First-principles data

the gas-phase protolysis Nb((CH3)3CN)(N(CH3)2)3 + (CH3)3CNH2 → Nb((CH3)3CNH)((CH3)3CN)(N(CH3)2)2 + HN(CH3)2 was studied in ωB97M-V//ωB97X-D3(BJ) (remark: this method missed its lab check on transition metals' reaction enthalpies), where its Δ$_r$H(298 K) equals -1.7 kJ mol⁻¹, its Gibbs free energy of reaction at 100 °C and 1 bar equals -0.7 kJ mol⁻¹, its Gibbs free energy of reaction at 200 °C and 1 bar equals 0.2 kJ mol⁻¹, its Gibbs free energy of reaction at 300 °C and 1 bar equals 1.2 kJ mol⁻¹ and its Gibbs free energy of reaction at 400 °C and 1 bar equals 2.3 kJ mol⁻¹.

Within ωB97M-V//ωB97X-D3(BJ), the gas-phase insertion SiH(N(CH3)2)3 + GeH2 → CH3N(CH3)Si(GeH3)(N(CH3)2)N(CH3)CH3 is found to have a Δ$_r$H(298 K) of -163.1 kJ mol⁻¹, a Gibbs free energy of reaction at 100 °C and 1 bar of -107.5 kJ mol⁻¹, a Gibbs free energy of reaction at 200 °C and 1 bar of -92.2 kJ mol⁻¹, a Gibbs free energy of reaction at 300 °C and 1 bar of -77.0 kJ mol⁻¹ and a Gibbs free energy of reaction at 400 °C and 1 bar of -61.9 kJ mol⁻¹.

the gas-phase abstraction Ru(CH2CHCH2)2(cod) + OH → Ru(cyclo[CH2CH2CHCHCH2CHCHCH])(CH2CHCH2)2 + H2O (cod: 1,5-cyclooctadiene) was studied in ωB97M-V//ωB97X-D3(BJ) (remark: this method missed its lab check on transition metals' reaction enthalpies), where its Δ$_r$H(298 K) equals -81.7 kJ mol⁻¹, its Gibbs free energy of reaction at 100 °C and 1 bar equals -93.6 kJ mol⁻¹, its Gibbs free energy of reaction at 200 °C and 1 bar equals -96.7 kJ mol⁻¹, its Gibbs free energy of reaction at 300 °C and 1 bar equals -99.9 kJ mol⁻¹ and its Gibbs free energy of reaction at 400 °C and 1 bar equals -103.2 kJ mol⁻¹.

Within ωB97M-V//ωB97X-D3(BJ), SnH$_2$Cl$_2$ + H$_2$ → SnH$_3$Cl + HCl (gas-phase protonolysis) is found to have a Δ$_r$H(298 K) of 70.2 kJ mol⁻¹, a Gibbs free energy of reaction at 100 °C and 1 bar of 63.2 kJ mol⁻¹, a Gibbs free energy of reaction at 200 °C and 1 bar of 61.6 kJ mol⁻¹, a Gibbs free energy of reaction at 300 °C and 1 bar of 60.1 kJ mol⁻¹ and a Gibbs free energy of reaction at 400 °C and 1 bar of 58.8 kJ mol⁻¹.

Within PBE0-D3(BJ)//ωB97X-D3(BJ), AlHF$_2$ + H$_2$ → AlH$_2$F + HF (gas-phase protonolysis) is found to have a Δ$_r$H(298 K) of 166.2 kJ mol⁻¹.

SiH$_2$I$_2$ + CH$_3$SH → SiHI$_2$SCH$_3$ + H$_2$ (gas-phase protonolysis) was studied in r²SCAN-D4//ωB97X-D3(BJ), where its Δ$_r$H(298 K) equals -60.6 kJ mol⁻¹.

Within r²SCAN-D4//ωB97X-D3(BJ), HfH$_2$Cl$_2$ + H$_2$ → HfH$_3$Cl + HCl (gas-phase protonolysis) (remark: the same calculation in ωB97M-V missed its lab check on transition metals' reaction enthalpies) is found to have a Δ$_r$H(298 K) of 216.8 kJ mol⁻¹.

the gas-phase reaction CoCp2 + SiCl(OSiH3)3 → CoCpCl + Si(OSiH3)3(cyclo[CHCHCHCHCH]) (second reactant: a molecular model of a chloride; surface modeled: silica) was studied in PBE0-D3(BJ)//ωB97X-D3(BJ) (remark: not checked against measurements), where its Δ$_r$H(298 K) equals 58.3 kJ mol⁻¹.

the gas-phase silylation Ir(cod)Cp + SiH4 → Ir(SiH3)(cod) + CpH (cod: 1,5-cyclooctadiene) was studied in r²SCAN-D4//ωB97X-D3(BJ) (remark: not checked against measurements), where its Δ$_r$H(298 K) equals 185.1 kJ mol⁻¹.

SiH$_2$Cl$_2$ + HBr → SiHBrCl$_2$ + H$_2$ (gas-phase protonolysis) was studied in PBE0-D3(BJ)//ωB97X-D3(BJ), where its Δ$_r$H(298 K) equals -76.0 kJ mol⁻¹.

SnCl$_2$ + CH$_3$SH → Sn(CH$_3$S)Cl + HCl (gas-phase protonolysis) was studied in CCSD(T)//ωB97X-D3(BJ), where its Δ$_r$H(298 K) equals 29.2 kJ mol⁻¹.

Within PW6B95-D3(BJ)//ωB97X-D3(BJ), the gas-phase insertion GeCl4 + SiHCl → GeCl3SiHCl2 is found to have a Δ$_r$H(298 K) of -238.1 kJ mol⁻¹.

Within PBE0-D3(BJ)//ωB97X-D3(BJ), the bimolecular oxidative-addition reaction between Pt(PF$_3$)$_3$(g) and CH$_3$CH$_2$I(g) producing Pt(C$_2$H$_5$)I(PF$_3$)$_3$(g) (remark: the same calculation in ωB97M-V missed its lab check on transition metals' reaction enthalpies; the path may end in a higher isomer of the product) is found to have a Δ$_r$H(298 K) of -50.7 kJ mol⁻¹.

the exchange reaction InCl$_3$(g) + SiF$_4$(g) → InCl$_2$F(g) + SiClF$_3$(g) was studied in PBE0-D3(BJ)//ωB97X-D3(BJ) (remark: not checked against measurements), where its Δ$_r$H(298 K) equals 108.6 kJ mol⁻¹.

Within CCSD(T)//ωB97X-D3(BJ), the exchange reaction SiH(CH$_3$)$_3$(g) + SiCl(CH$_3$)$_3$(g) → SiHCl(CH$_3$)$_2$(g) + Si(CH$_3$)$_4$(g) (remark: not checked against measurements) is found to have a Δ$_r$H(298 K) of 5.8 kJ mol⁻¹.

the gas-phase protolysis MoOF4 + (CH3)2NNH2 → MoO(CH3N(CH3)NH)F3 + HF was studied in PBE0-D3(BJ)//ωB97X-D3(BJ) (remark: the same calculation in ωB97M-V missed its lab check on transition metals' reaction enthalpies), where its Δ$_r$H(298 K) equals -31.3 kJ mol⁻¹.